Calculated properties

[RPBE] Ba2OPbSr (P4/mmm), point defect Zr_Sr, biaxial ε∥ = +3.6% on (001), 16.7% Zr (remark: doubtful: the moment doesn't fit the electron count, so bands are partly filled on this k-mesh): net magnetic moment of the simulation cell (spin only) = 1.493 μB, largest on-site spin moment = 1.030 μB
[DFT-PBE] Ga5N2P2As (Cm), Si substituting for N (site 1 of 2), 1 in 6: DOS within ~0.4 eV of EF = 0.113 states/eV per atom
[r²SCAN+rVV10] β-monocalcium silicate (P-1), point defect In_Si (site 2 of 3), 1-in-6 replacement: net magnetic moment of the simulation cell (spin only) = 1 μB, largest on-site spin moment = 0.151 μB
[PW91] scandium sesquioxide (C2/m), (100) surface plane, t_film = 5.6 Å: valence band maximum below the vacuum level = 6.40 eV
[DFT (LDA)] iridium(IV) oxide (P42/mnm), (001) surface plane, t_film = 8.0 Å: DOS within ~0.2 eV of EF = 0.837 states/eV per atom
[DFT (LDA)] ordered CdS0.5Se0.5 (P3m1), (11-20) surface plane, t_film = 8.4 Å: theoretical VBM–CBM gap = 1.67 eV
[DFT (r2SCAN)] Ru2Cu3Al5 (C2/m), (100) surface, 18.2 Å film: surface energy σ = 2.24 J/m^2
[DFT-PBEsol] ordered NbAs0.5P0.5 (Imm2), (010) surface plane, t_film = 8.5 Å: mean distance to the closest neighbouring atom = 2.506 Å, geometric slab thickness excluding atomic radii = 7.021 Å, smallest interatomic separation = 2.450 Å
[AM05] Hg3Li8Na4Pb (Pm-3m): DOS within ~0.4 eV of EF = 0.466 states/eV per atom
[DFT-PBEsol] CaCd2P2 (P-3m1), point defect As_P, 1-in-12 replacement: cell length a = 4.256 Å, c lattice constant = 6.942 Å, mean distance between the dopant and its 7 nearest neighbours = 2.824 Å, change in cell volume per atom = 0.684 %
[GFN1-xTB (tight binding)] Al5As3GaP3 (P31m): V/N = 21.7 Å^3/atom
[DFT-PBE] A15 Nb3Si (Pm-3n), neutral Si vacancy, 32-atom cell: DOS within ~0.4 eV of EF = 1.108 states/eV per atom